First-principles data

crystal, symmetry, system, theory, remark, result
C₁₀H₆As₄O₄, Fmmm, -1.2% equibiaxial strain in (001), rev-vdW-DF2, -, "near-Fermi-level density of states (DOS, window half-width ≈ 0.4 eV) 0.063 states/eV per atom"
Ta₂Nb₄As₃Bi₃, Cm, -, HSE06, -, "near-Fermi-level density of states (DOS, window half-width ≈ 0.4 eV) 0.289 states/eV per atom"
Hf₃TaSe₇Te, P3m1, -, rev-vdW-DF2, -, "near-Fermi-level density of states (DOS, window half-width ≈ 0.4 eV) 0.273 states/eV per atom"
LaAg7O12, Im-3, -, HSE06, -, "near-Fermi-level density of states (DOS, window half-width ≈ 0.4 eV) 0.207 states/eV per atom"
HfTaTi₂O₈, C2/m, +4.5% equibiaxial strain in (001), r2SCAN, -, "near-Fermi-level density of states (DOS, window half-width ≈ 0.4 eV) 0.228 states/eV per atom; spin polarization near the Fermi level 90.61 %; max. atomic spin moment ms 0.440 μ_B; ΔE vs. the undeformed cell 45.99 meV per atom; average of the two in-plane principal stresses (tension taken as positive) 14.28 GPa"
Ba3RuFe2O9, P-3m1, -, HSE06, -, "near-Fermi-level density of states (DOS, window half-width ≈ 0.4 eV) 0.088 states/eV per atom; spin polarization near the Fermi level 99.22 %; max. atomic spin moment ms 3.955 μ_B"
W₃MoCu₂Co₁₀, P4/mmm, under 2.5 GPa pressure, r2SCAN, -, "near-Fermi-level density of states (DOS, window half-width ≈ 0.4 eV) 0.695 states/eV per atom; spin polarization near the Fermi level -22.06 %"
Nb2SnVS8, Pmm2, -, LDA, -, "near-Fermi-level density of states (DOS, window half-width ≈ 0.4 eV) 0.588 states/eV per atom; max. atomic spin moment ms 0.682 μ_B"
La₃TiSb₅, P6₃/mcm, -, HSEsol, doubtful, "near-Fermi-level density of states (DOS, window half-width ≈ 0.4 eV) 0.261 states/eV per atom"
Ru₆Zn₅Sn, Cmmm, with the lattice vectors of Ru₆Al₅Sn, PBEsol, -, "near-Fermi-level density of states (DOS, window half-width ≈ 0.4 eV) 1.201 states/eV per atom; spin polarization near the Fermi level -7.07 %; max. atomic spin moment ms 0.385 μ_B"
CaTiF5, C2/m, on the lattice of CaCrF5, PBEsol, doubtful: it relaxed to a cell whose proportions differ from the given one's by over 8%, "near-Fermi-level density of states (DOS, window half-width ≈ 0.4 eV) 0.522 states/eV per atom; max. atomic spin moment ms 0.582 μ_B"
low-temperature monoclinic barium bismuth oxide, P2₁/c, +1% equibiaxial strain in (001), PBEsol, -, "near-Fermi-level density of states (DOS, window half-width ≈ 0.4 eV) 0.087 states/eV per atom; ΔE vs. the undeformed cell 2.036 meV per atom; average of the two in-plane principal stresses (tension taken as positive) 2.214 GPa"
Ti₂Co₂SiGe, Pmc2₁, "Pmc21-ordered, unlike-pair fraction 25%", r2SCAN+rVV10, -, "near-Fermi-level density of states (DOS, window half-width ≈ 0.4 eV) 0.706 states/eV per atom"
CoGa₃, P4₂/mnm, -, HSE06, -, "near-Fermi-level density of states (DOS, window half-width ≈ 0.4 eV) 0.201 states/eV per atom"
Sc4SbS2, Cmcm, -4.5% biaxial strain in the (001) plane, HSE06, -, "near-Fermi-level density of states (DOS, window half-width ≈ 0.4 eV) 0.390 states/eV per atom; ΔE vs. the undeformed cell 40.14 meV per atom; average of the two in-plane principal stresses (tension taken as positive) -7.228 GPa"
LaY₃Ag₄O₄, I4mm, +2% equibiaxial strain in (100), SCAN, -, "near-Fermi-level density of states (DOS, window half-width ≈ 0.4 eV) 0.205 states/eV per atom"